At the HSE level, Zn4VPN6 in Cm, monoclinic shows a formation energy of -0.48 eV atom⁻¹.

At the r²SCAN level, CaMg3Se4 in Cm, monoclinic shows a V/N of 28.4 Å³ per atom.

According to HSE, HfZrNbTe6 in P3m1 (+1.6% biaxial strain in the (0001) plane) has a D(E) averaged from about 0.2 eV below to about 0.2 eV above EF of 0.344 states/eV per atom.

According to MACE-MPA-0 (machine-learned potential), Hf2TiNbN4 in P2/m has a lowest zone-center optical phonon frequency (negative if imaginary) of 41.30 1/cm.